crystal, case, functional, remark, activation barrier relative to the adsorbed state [eV], E_TS relative to separated reactants [eV], reverse activation barrier measured from the adsorbed final state [eV], "E_a,overall incl. desorption (largest energy increase from any state to a later one) [eV]"
H-covered Si(110), "reaction Si2H6(g) + H* → SiH3* + SiH4(g) (exchange with a surface group; the molecule's Si atom gives one of its own H atoms to the leaving group, and takes the surface's) at a surface Si atom, 1.25 nm² surface cell", RPBE//r2SCAN+rVV10, not checked against measurements, 1.75, 1.87, 1.69, 1.87
α-cristobalite SiO2(101) with 4.9 single silanols per nm², "reaction O-Mg(C5H5)* + H2O + H2O → O-Mg(OH)* + CpH + H2O (co-reactant's ligand exchange; following O-H* + MgCp2 → O-Mg(C5H5)* + CpH; the grafted Mg is bonded to one O and one OH of the surface), 1.63 nm² cell", ωB97M-V//r2SCAN+rVV10 with a CCSD(T) cluster correction, r2SCAN+rVV10 missed its lab check on barriers, 1.42, -0.44, 1.16, 1.75